1. MgRh$_4$Zn$_7$ (space group P$\bar{1}$): DFT-r2SCAN V$_{zz}$(Mg) -2.75 ×10²¹ V/m², magnesium electric field gradient (EFG) asymmetry parameter 0.83, Mg quadrupolar coupling magnitude 13.3 MHz, highest nuclear quadrupole resonance frequency of magnesium 3.61 MHz
2. ErMoB₄ (space group Pbam, orthorhombic): DFT-r2SCAN V$_{zz}$(Mo) -3.05 ×10²¹ V/m², molybdenum electric field gradient (EFG) asymmetry parameter 0.41, Mo quadrupolar coupling magnitude 1.62 MHz, highest nuclear quadrupole resonance frequency of molybdenum 0.471 MHz